Calculated properties

Experimentally, GaSb (F-43m) has a work function of 4 eV (single crystal, (100) face, p-type).
Task: estimate the DFT (LDA) result for the GaSb(100) surface (I$\bar{4}$m2, No. 119) (film thickness 10.9 Å).
Answer: work function Φ 4.51 eV

Task: estimate the DFT (LDA) result for the Cl$_{\mathrm{Se}}$ defect (site 1 of 3) in a sheet of HfSSe (on 1 of 9 sublattice sites).
Answer: work function Φ 5.32 eV

Task: estimate the PW91 result for the VCoNiSi$_3$(11$\bar{2}$0) surface (R3m, No. 160) (film thickness 7.6 Å).
Answer: work function Φ 4.47 eV

Q: What does r2SCAN+SOC give for the W$_5$Mo(010) surface (Cmmm, No. 65) (film thickness 9.0 Å)?
A: The work function Φ is 4.86 eV.

Q: What does DFT-PBEsol give for the delafossite PtCoO$_2$(11$\bar{2}$0) surface (film thickness 7.0 Å)?
A: The work function Φ is 4.58 eV.

Task: estimate the DFT (r2SCAN) result for the Ga$_2$BAsSb$_2$(100) surface (Imm2, No. 44) (film thickness 5.9 Å).
Answer: work function Φ 4.73 eV

Q: What does rVV10 give for the ordered W$_{0.5}$Mo$_{0.5}$(100) surface (Cmmm, No. 65) (film thickness 7.9 Å)?
A: The work function Φ is 4.38 eV.

Q: What does DFT-PBEsol give for a (110)-oriented slab of Co (roughly 9 Å in thickness, outermost Co sites occupied by Ir)?
A: The work function Φ is 5.25 eV.

Q: What does PBE+D3(BJ) give for a two-dimensional structure of MoReS$_4$ (C2/m, No. 12) (3 ML)?
A: The work function Φ is 4.44 eV.

Q: What does DFT-PBE give for a (110) film of MgCd (about 8 Å thick, with Pb for the outermost Cd)?
A: The work function Φ is 3.86 eV.

Q: What does DFT-PBEsol give for a (100) film of InBi (about 7 Å thick, with As for the outermost Bi)?
A: The work function Φ is 4.39 eV.

Task: estimate the DFT-PBEsol result for the rock-salt InN(001) surface (film thickness 20.9 Å).
Answer: work function Φ 4.33 eV

Task: estimate the DFT-PBE result for the TaCu(11$\bar{2}$0) surface (R$\bar{3}$m, No. 166) (film thickness 8.4 Å).
Answer: work function Φ 3.75 eV

Task: estimate the DFT (r2SCAN) result for the PtCuAl$_4$(101) surface (P4/mmm, No. 123) (film thickness 6.7 Å).
Answer: work function Φ 4.29 eV

Q: What does vdW-DF-cx give for the (100) surface of Mg2Cu2SnSb (Pmn21) (8.7 Å film)?
A: The work function Φ is 4.04 eV.

Task: estimate the DFT-PBE result for a (101) film of PdPt (about 11 Å thick ({111} on the underlying cubic axes), with Ni for the outermost Pd).
Answer: work function Φ 5.31 eV

Q: What does DFT-PBE give for the ordered Zr$_{0.5}$Ti$_{0.5}$N(110) surface (P4/mmm, No. 123) (film thickness 8.9 Å)?
A: The work function Φ is 2.30 eV.

Task: estimate the DFT (r2SCAN) result for the RuNiAl$_2$(110) surface (P4/mmm, No. 123) (film thickness 6.3 Å).
Answer: work function Φ 4.83 eV

In the lab, InP (zincblende, F-43m) shows a work function of 4.65 eV (5e+15 carriers per cm³, 300 K, n-type, photoemission).
Q: What does DFT (LDA) give for a two-dimensional structure of InP (P4/nmm, No. 129) (layer number N = 1)?
A: The work function Φ is 6.06 eV.

Task: estimate the DFT-PBEsol result for the PdIn(110) surface (Pm$\bar{3}$m, No. 221) (film thickness 11.5 Å).
Answer: work function Φ 4.60 eV

Q: What does DFT-PBEsol give for the (100) surface of AuCuBi (P4/nmm) (6.3 Å film)?
A: The work function Φ is 4.50 eV.

Task: estimate the DFT-PBEsol result for the ordered W$_{0.4}$Mo$_{0.6}$(100) surface (C2/m, No. 12) (film thickness 6.4 Å).
Answer: work function Φ 4.24 eV

Q: What does DFT (r2SCAN) give for the (11-20) surface of MoP (P-6m2) (9.7 Å film)?
A: The work function Φ is 4.64 eV.

Q: What does DFT-PBEsol give for the RuNiCu$_3$(110) surface (I4mm, No. 107) (film thickness 3.6 Å)?
A: The work function Φ is 4.85 eV.

Task: estimate the DFT (LDA) result for a (111) film of LiZn (about 14 Å thick, with Cd for the outermost Zn).
Answer: work function Φ 4.15 eV

Q: What does DFT-PBE give for the Pt$_3$Au(111) surface (Pm$\bar{3}$m, No. 221) (film thickness 11.6 Å)?
A: The work function Φ is 5.61 eV.

Task: estimate the DFT-PBE result for a (100)-oriented slab of SnO$_2$ (roughly 7 Å in thickness, outermost O sites occupied by Se).
Answer: work function Φ 4.81 eV

Task: estimate the DFT-PBE result for the Fe$_2$CoNi(010) surface (Cm, No. 8) (film thickness 3.8 Å).
Answer: work function Φ 4.25 eV

Q: What does DFT-PBE give for a (001)-oriented slab of Au$_2$Al (roughly 9 Å in thickness, outermost Au sites occupied by Ga) (remark: doubtful)?
A: The work function Φ is 4.34 eV.

Task: estimate the optB88-vdW result for the TaNbCN(11$\bar{2}$0) surface (R3m, No. 160) (film thickness 9.4 Å).
Answer: work function Φ 4.22 eV

Q: What does WC give for the CsAgF$_3$(100) surface (I4/mcm, No. 140) (film thickness 9.5 Å)?
A: The work function Φ is 6.34 eV.

Q: What does RPBE give for the (110) surface of ZrCrRu2 (P4/mmm) (4.5 Å film)?
A: The work function Φ is 3.58 eV.